Computed values

r2SCAN ΔSCF on r2SCAN+rVV10 geometries run on clean (110) surface of molybdenum, surface Mo atom (bonded to H and 10 Mo, and to C and Si of the adsorbate; 0.1 Å above the adsorbate-free surface's top heavy atom; one of 2 alike) beside the adsorbed product of the step SiHMe3 → SiMe3* + H*, θ = 0.89 nm⁻² (remark: its lab check passed, but had no case like this; the product may have lower forms) finished: Mo 3d5/2 binding energy (referenced to the Fermi level, calibrated to one measured line) = 227.82 eV, Mo 3d5/2 core-level shift with respect to the substrate line = -0.07 eV, Mo 3d5/2 XPS shift due to initial-state effects, measured from the substrate's own peak = 0.05 eV, final-state (screening) contribution to the Mo 3d5/2 binding energy shift from the substrate line = -0.12 eV